Within phonons at Γ and the response to a field (r2SCAN+rVV10), CdZnSb4 (space group P2_1/c) is found to have an ε_s (AMSET input) of 14.6 and an effective phonon energy for polar optical scattering of 14 meV.
Mg11SnAs8 (space group P-3m1) (temperature: 900, bands: hse06, carriers: electrons, doping: 19) was studied in phonons at Γ and the response to a field (r2SCAN+rVV10), where its ε_s (AMSET input) equals 28.5 and its effective phonon energy for polar optical scattering equals 27 meV.
Zn2Si2SbAs3 (space group C2) was studied in phonons at Γ and the response to a field (r2SCAN), where its ε_s (AMSET input) equals 13.5 and its effective phonon energy for polar optical scattering equals 32 meV.
CuCdAuSiTe4 (space group Pc) was studied in phonons at Γ and the response to a field (r2SCAN+rVV10), where its ε_s (AMSET input) equals 13.6.
CdGe7Te8 (space group R3m) (temperature: 600, bands: hse06, carriers: holes, doping: 19) was studied in phonons at Γ and the response to a field (r2SCAN+rVV10), where its ε_s (AMSET input) equals 89.0 and its effective phonon energy for polar optical scattering equals 17 meV.
Within phonons at Γ and the response to a field (r2SCAN), La3BiO7 (space group Cmcm) (temperature: 900, bands: hse06, carriers: electrons, doping: 19) is found to have an ε_s (AMSET input) of 32.8 and an effective phonon energy for polar optical scattering of 49 meV.
Within phonons at Γ and the response to a field (r2SCAN), Te8Se (space group C2) (temperature: 300, bands: hse06, carriers: holes, doping: 19) is found to have an ε_s (AMSET input) of 24.0 and an effective phonon energy for polar optical scattering of 12 meV.
Within phonons at Γ and the response to a field (r2SCAN+U), Cu2MgO4 (space group I4_1/amd) is found to have an ε_s (AMSET input) of 9.2 and an effective phonon energy for polar optical scattering of 53 meV.
InGaN2 (space group I-42d) (temperature: 300, bands: hse06, carriers: holes, doping: 19) was studied in phonons at Γ and the response to a field (r2SCAN+rVV10), where its ε_s (AMSET input) equals 11.9 and its effective phonon energy for polar optical scattering equals 77 meV.
AcAs (space group Fm-3m) (temperature: 900, bands: hse06, carriers: electrons, doping: 19) was studied in phonons at Γ and the response to a field (r2SCAN), where its ε_s (AMSET input) equals 39.4 and its effective phonon energy for polar optical scattering equals 22 meV.
Hg3WO4 (space group C2/c) (temperature: 600, bands: hse06, carriers: holes, doping: 19) was studied in phonons at Γ and the response to a field (r2SCAN+U), where its ε_s (AMSET input) equals 23.0 and its effective phonon energy for polar optical scattering equals 27 meV.
Ge2SeS (space group R3m) (temperature: 600, bands: hse06, carriers: holes, doping: 19) was studied in phonons at Γ and the response to a field (r2SCAN+rVV10), where its ε_s (AMSET input) equals 23.6 and its effective phonon energy for polar optical scattering equals 33 meV.
Within phonons at Γ and the response to a field (r2SCAN), Bi2MoO6 (space group Pca21) (temperature: 900, bands: hse06, carriers: electrons, doping: 19) is found to have an ε_s (AMSET input) of 40.4 and an effective phonon energy for polar optical scattering of 47 meV.
Within phonons at Γ and the response to a field (r2SCAN), Ag2ZnO2 (space group C2/c) is found to have an ε_s (AMSET input) of 7.5 and an effective phonon energy for polar optical scattering of 48 meV.
AgAuGaAlTe4 (space group I-4) (temperature: 600, bands: hse06, carriers: holes, doping: 19) was studied in phonons at Γ and the response to a field (r2SCAN), where its ε_s (AMSET input) equals 13.8 and its effective phonon energy for polar optical scattering equals 13 meV.
Within phonons at Γ and the response to a field (r2SCAN+rVV10), magnesium polonide (MgPo) (space group R-3m) (temperature: 900, bands: hse06, carriers: electrons, doping: 19) is found to have an ε_s (AMSET input) of 23.6 and an effective phonon energy for polar optical scattering of 27 meV.
Within phonons at Γ and the response to a field (r2SCAN), WMoO6 (space group Pc) (temperature: 900, bands: hse06, carriers: electrons, doping: 19) is found to have an ε_s (AMSET input) of 25.8 and an effective phonon energy for polar optical scattering of 84 meV.
Within phonons at Γ and the response to a field (r2SCAN), TiPtSi (space group F-43m) (temperature: 300, bands: hse06, carriers: holes, doping: 19) is found to have an ε_s (AMSET input) of 21.5 and an effective phonon energy for polar optical scattering of 37 meV.
gallium sesquitelluride (Ga2Te3) (space group I-42d) (temperature: 600, bands: hse06, carriers: holes, doping: 19) was studied in phonons at Γ and the response to a field (r2SCAN+rVV10), where its ε_s (AMSET input) equals 14.1 and its effective phonon energy for polar optical scattering equals 17 meV.
Within phonons at Γ and the response to a field (r2SCAN), NaCdSb (space group Pnma) (temperature: 900, bands: hse06, carriers: holes, doping: 19) is found to have an ε_s (AMSET input) of 23.8 and an effective phonon energy for polar optical scattering of 18 meV.
Within phonons at Γ and the response to a field (r2SCAN+rVV10), AgAuSiSe3 (space group Cc) is found to have an ε_s (AMSET input) of 10.1 and an effective phonon energy for polar optical scattering of 18 meV.
MgBe3Te4 (space group Pmn2_1) (temperature: 300, carriers: holes, doping: 19) was studied in phonons at Γ and the response to a field (r2SCAN+rVV10), where its ε_s (AMSET input) equals 8.2 and its effective phonon energy for polar optical scattering equals 45 meV.
Within phonons at Γ and the response to a field (r2SCAN+rVV10), Au3NbTe4 (space group P-43m) (temperature: 900, carriers: electrons, doping: 19) is found to have an ε_s (AMSET input) of 11.1 and an effective phonon energy for polar optical scattering of 11 meV.
CuAu3Ga2Al2Te8 (space group P-4) (temperature: 600, bands: hse06, carriers: holes, doping: 19) was studied in phonons at Γ and the response to a field (r2SCAN+rVV10), where its ε_s (AMSET input) equals 14.8 and its effective phonon energy for polar optical scattering equals 14 meV.
Within phonons at Γ and the response to a field (r2SCAN+U), BaCu2O2 (space group I4_1/amd) (temperature: 300, bands: hse06, carriers: holes, doping: 19) is found to have an ε_s (AMSET input) of 13.8 and an effective phonon energy for polar optical scattering of 25 meV.
monoclinic diarsenic tritelluride (temperature: 600, bands: hse06, carriers: electrons, doping: 19) was studied in phonons at Γ and the response to a field (r2SCAN+rVV10), where its ε_s (AMSET input) equals 90.2 and its effective phonon energy for polar optical scattering equals 16 meV.
Ti3Co2Cu2Sb4 (space group P-4m2) (temperature: 300, bands: hse06, carriers: electrons, doping: 19) was studied in phonons at Γ and the response to a field (r2SCAN), where its ε_s (AMSET input) equals 29.0 and its effective phonon energy for polar optical scattering equals 30 meV.
Au3AsS3 (space group P-3m1) was studied in phonons at Γ and the response to a field (r2SCAN+rVV10), where its ε_s (AMSET input) equals 6.2 and its effective phonon energy for polar optical scattering equals 21 meV.
Within phonons at Γ and the response to a field (r2SCAN+rVV10), GaPSe4 (space group P-42c) is found to have an ε_s (AMSET input) of 7.6 and an effective phonon energy for polar optical scattering of 26 meV.
Within phonons at Γ and the response to a field (r2SCAN), cubic barium metastannate (space group Pm-3m) is found to have an ε_s (AMSET input) of 18.3 and an effective phonon energy for polar optical scattering of 54 meV.
Within phonons at Γ and the response to a field (r2SCAN), Hf3Ni3Sb4 (space group I-43d) (temperature: 300, bands: hse06, carriers: electrons, doping: 19) is found to have an ε_s (AMSET input) of 43.5 and an effective phonon energy for polar optical scattering of 20 meV.
Cu2TiSe3 (space group Pmmn) (temperature: 600, bands: hse06, carriers: holes, doping: 19) was studied in phonons at Γ and the response to a field (r2SCAN+rVV10), where its ε_s (AMSET input) equals 10.1 and its effective phonon energy for polar optical scattering equals 32 meV.